DFT results

Within ωB97M-V//r2SCAN+rVV10, the etch step (*O)2Si(OH)2 + HF(g) + NH3(g) → (*O)SiF(OH)2 + *OH + NH3(g) (HF breaking the Si-O back bond, with NH3 as the proton's relay) on amorphous SiO2 with 4.1 OH per nm² (at a site where one Si atom starts bonded to O at 1.60, O at 1.63, O at 1.64, O at 1.64 Å, 1.45 nm² cell) (remark: r2SCAN+rVV10 missed its lab check on barriers; a higher saddle may lie on the way; one patch of a glass that a learned potential made; one site of one small amorphous model; the saddle covers only a later part of the step; the saddle covers only part of the step; the surface is metastable, as it has a lower form) is found to have a reverse barrier from the adsorbed products of 0.15 eV.